{"formula": "amorphous In-Ga-Zn oxide (In:Ga:Zn = 4:1:1)", "case": "In atom (with a share of the trapped electrons; neighbours O at 2.10, 2.15, 2.18 and 2.33 Å; nearest metal In at 3.04 Å; 5.82 Å from the defect) at interstitial H (charge -1; as a hydroxyl; nearest metals Ga at 2.4 Å, In at 2.6 Å, In at 2.7 Å, In at 2.8 Å and In at 3.2 Å)", "xc": "r2SCAN meta-GGA", "remark": "a learned potential made the glass; metals trap two of the electrons, and in HSE06 such forms are almost never as stable as charge +1; includes a lasting rearrangement of the glass", "defect-induced increase in the s-electron population of the atom's sphere": 0.07}
{"formula": "a-InGaZnO4", "case": "Zn atom (with a share of the trapped electrons; neighbours O at 2.10, 2.12, 2.15 and 2.20 Å; nearest metal In at 2.86 Å; 2.15 Å from the defect) at an O vacancy holding one H (charge -1; as H on metal; the missing O was bonded to 1 In, 1 Ga and 1 Zn; nearest metals In at 1.9 Å, Ga at 2.1 Å, Zn at 2.1 Å, Ga at 2.8 Å and Ga at 3.2 Å)", "xc": "r2SCAN meta-GGA", "remark": "a learned potential made the glass; it may ionize in a larger cell; metals trap two of the electrons, and in HSE06 such forms are almost never as stable as charge +1", "defect-induced increase in the s-electron population of the atom's sphere": 0.06}
{"formula": "amorphous In-Ga-Zn oxide (In:Ga:Zn = 2:1:1)", "case": "Ga atom (with a share of the trapped electrons; neighbours O at 1.84, 1.96 and 2.04 Å; nearest metal In at 2.66 Å; 1.62 Å from the defect) at an O vacancy holding one H (charge -1; as H on metal; the missing O was bonded to 3 In and 1 Zn; nearest metals Ga at 1.6 Å, In at 1.7 Å, In at 2.4 Å, Zn at 3.0 Å and In at 3.6 Å)", "xc": "r2SCAN meta-GGA", "remark": "a learned potential made the glass; metals trap two of the electrons, and in HSE06 such forms are almost never as stable as charge +1", "defect-induced increase in the s-electron population of the atom's sphere": 0.13}
{"formula": "amorphous Ga2O3", "case": "Ga atom (with a share of the trapped electrons; neighbours O at 1.86, 1.88 and 1.92 Å; nearest metal Ga at 2.41 Å; 4.73 Å from the defect) at interstitial H (charge -1; as a hydroxyl; nearest metals Ga at 2.4 Å, Ga at 2.5 Å, Ga at 2.5 Å, Ga at 2.6 Å and Ga at 2.9 Å)", "xc": "r2SCAN meta-GGA", "remark": "a learned potential made the glass; metals trap two of the electrons, and in HSE06 such forms are almost never as stable as charge +1", "defect-induced increase in the s-electron population of the atom's sphere": 0.09}
{"formula": "amorphous In-Ga-O with In:Ga = 1:1", "case": "In atom (with a share of the trapped electrons; neighbours O at 2.10, 2.17, 2.31 and 2.37 Å; nearest metal In at 2.78 Å; 2.68 Å from the defect) at interstitial H (charge -1; as a hydroxyl; nearest metals Ga at 2.5 Å, In at 2.7 Å, Ga at 2.8 Å, In at 3.1 Å and Ga at 3.3 Å)", "xc": "r2SCAN meta-GGA", "remark": "a learned potential made the glass; it may ionize in a larger cell; metals trap two of the electrons, and in HSE06 such forms are almost never as stable as charge +1; includes a lasting rearrangement of the glass", "defect-induced increase in the s-electron population of the atom's sphere": 0.17}
{"formula": "amorphous phase of In-Ga-Zn-O with 1:3:2 cation stoichiometry", "case": "In atom (with a share of the trapped electrons; neighbours O at 2.21, 2.28 and 2.37 Å; nearest metal Zn at 3.04 Å; 4.13 Å from the defect) at interstitial H (charge -1; as a hydroxyl; nearest metals Ga at 2.4 Å, Zn at 2.6 Å, In at 3.0 Å, Ga at 3.1 Å and Zn at 3.3 Å)", "xc": "r2SCAN meta-GGA", "remark": "a learned potential made the glass; metals trap two of the electrons, and in HSE06 such forms are almost never as stable as charge +1; includes a lasting rearrangement of the glass", "defect-induced increase in the s-electron population of the atom's sphere": 0.37}
{"formula": "amorphous Ga-Zn-O with Ga:Zn = 2:1", "case": "Ga atom (with a share of the trapped electrons; neighbours O at 1.84, 1.89 and 2.01 Å; nearest metal Ga at 2.42 Å; 2.49 Å from the defect) at an O vacancy holding one H (charge -1; as H on metal; the missing O was bonded to 3 Ga; nearest metals Ga at 1.8 Å, Ga at 2.4 Å, Ga at 2.5 Å, Ga at 2.6 Å and Zn at 3.0 Å)", "xc": "r2SCAN meta-GGA", "remark": "a learned potential made the glass; metals trap two of the electrons, and in HSE06 such forms are almost never as stable as charge +1", "defect-induced increase in the s-electron population of the atom's sphere": 0.11}
{"formula": "a-In2O3", "case": "In atom (with a share of the trapped electrons; neighbours O at 2.12, 2.16, 2.21, 2.35 and 2.63 Å; nearest metal In at 3.11 Å; 2.0 Å from the defect) at an O vacancy (charge 0; the missing O was bonded to 4 In; nearest metals In at 2.0 Å, In at 2.0 Å, In at 2.4 Å, In at 2.7 Å and In at 4.0 Å)", "xc": "r2SCAN meta-GGA", "remark": "a learned potential made the glass; it may ionize in a larger cell", "defect-induced increase in the s-electron population of the atom's sphere": 0.08}
{"formula": "amorphous phase of In-Ga-Zn-O with 10:1:1 cation stoichiometry", "case": "In atom (with a share of the trapped electrons; neighbours O at 2.08, 2.11 and 2.17 Å; nearest metal In at 2.69 Å; 2.64 Å from the defect) at an O vacancy holding one H (charge -1; as H on metal; the missing O was bonded to 3 In; nearest metals In at 2.1 Å, In at 2.2 Å, In at 2.3 Å, In at 2.6 Å and In at 3.6 Å)", "xc": "r2SCAN meta-GGA", "remark": "a learned potential made the glass; it may ionize in a larger cell; metals trap two of the electrons, and in HSE06 such forms are almost never as stable as charge +1", "defect-induced increase in the s-electron population of the atom's sphere": 0.14}
{"formula": "amorphous In-Ga-Zn oxide (In:Ga:Zn = 2:2:1)", "case": "In atom (with a share of the trapped electrons; neighbours O at 2.17, 2.18, 2.23, 2.27 and 2.60 Å; nearest metal Ga at 2.61 Å; 3.3 Å from the defect) at interstitial H (charge -1; as a hydroxyl; nearest metals Ga at 2.3 Å, In at 2.6 Å, In at 2.7 Å, Ga at 2.7 Å and In at 2.9 Å)", "xc": "r2SCAN meta-GGA", "remark": "a learned potential made the glass; the structure isn't a minimum in HSE06; metals trap two of the electrons, and in HSE06 such forms are almost never as stable as charge +1", "defect-induced increase in the s-electron population of the atom's sphere": 0.09}
{"formula": "amorphous phase of In-Ga-Zn-O with 3:1:2 cation stoichiometry", "case": "Ga atom (with a share of the trapped electrons; neighbours O at 1.88, 1.88 and 1.94 Å; nearest metal In at 2.84 Å; 1.5 Å from the defect) at an O vacancy (charge 0; the missing O was bonded to 2 In and 1 Ga; nearest metals Ga at 1.5 Å, In at 1.8 Å, In at 2.5 Å, Ga at 3.4 Å and Zn at 3.5 Å)", "xc": "r2SCAN meta-GGA", "remark": "a learned potential made the glass", "defect-induced increase in the s-electron population of the atom's sphere": 0.08}
{"formula": "amorphous Ga-Zn-O with Ga:Zn = 1:5", "case": "Zn atom (with a share of the trapped electrons; neighbours O at 1.96 and 2.07 Å; nearest metal Zn at 2.41 Å; 3.46 Å from the defect) at interstitial H (charge -1; as a hydroxyl; nearest metals Zn at 2.5 Å, Zn at 2.5 Å, Zn at 2.6 Å, Zn at 2.6 Å and Zn at 3.1 Å)", "xc": "r2SCAN meta-GGA", "remark": "a learned potential made the glass; metals trap two of the electrons, and in HSE06 such forms are almost never as stable as charge +1; includes a lasting rearrangement of the glass", "defect-induced increase in the s-electron population of the atom's sphere": 0.17}